PBEsol run on Cu3AuIn5Sn3 (space group No. 8) finished: cell volume per atom = 21.6 Å^3/atom